| Formula | System | Method | Remark | Result |
|---|---|---|---|---|
| clean C54 TiSi₂(001) surface | surface Ti atom (bonded to 7 Si, and to F of the adsorbate; level with the adsorbate-free surface's top heavy atom) beside intact adsorbed SiF4, surface coverage 0.64 nm⁻² | r2SCAN on r2SCAN+rVV10 geometries | the thin slab distorts; the surface is metastable, as it has a lower form; a bond of the surface opens | Ti Bader charge (ground state) 1.35 e; net Bader charge of the core-ionized titanium atom, core-hole charge included 0.95 e |
| anatase (TiO₂) | V_O–Al_Ti, charge state +1 | r2SCAN | HSE06 may give another structure | Ti QTAIM charge (single atom, 3.2 Å from the defect centre, lower-valued of 2 site types there) 2.27 e; Bader charge on a single Ti atom at 3.2 Å from the defect centre, the higher of 2 distinct values there 2.33 e; net atomic charge from Bader analysis for one Ti atom 3.3 Å from the center of the defect 2.33 e; ⟨q_Bader⟩ over 4 O atoms at 3.5 Å from the defect centre -1.17 e; net atomic charge from Bader analysis for one Ti atom 3.5 Å from the center of the defect 2.32 e; net atomic charge from Bader analysis for one O atom 4.9 Å from the center of the defect -1.15 e |
| bare TiN(100) | surface Ti atom (bonded to 5 N, and to O of the adsorbate; 0.2 Å above the adsorbate-free surface's top heavy atom; one of 2 alike) beside reacted H2O2 (split into 2 × OH (on Ti)), coverage 0.86 per nm² | r2SCAN on r2SCAN+rVV10 geometries | other products may be lower | Ti Bader charge (ground state) 2.03 e; net Bader charge of the core-ionized titanium atom, core-hole charge included 1.67 e; CLS_max − CLS_min for Ti 2p3/2 over like atoms (initial state) 0.06 eV |
| TiN(001)/m-HfO₂(010)/TiN(001) stack with 3.7 extra O atoms per nm² | Ti atom (bonded to 4 N at 1.94 to 2.15 Å and 1 O at 1.95 Å; 2.2 Å from the defect's centre; in the electrode's outer plane) at an N vacancy (in the electrode's outer plane) in a stack | r2SCAN | one small model of the interface | Ti Bader charge (ground state) 1.84 e |